First-principles data

P$_{2}$Ir$_{2}$O$_{7}$ [No. 227] was studied in r2SCAN, where its reflectivity R(λ = 589 nm) equals 30.36 %, its index of refraction n for 589 nm light equals 2.192, its imaginary part of the refractive index at 589 nm equals 1.550, its index of refraction n for 193 nm light equals 1.983 and its imaginary part of the refractive index at 193 nm equals 1.848.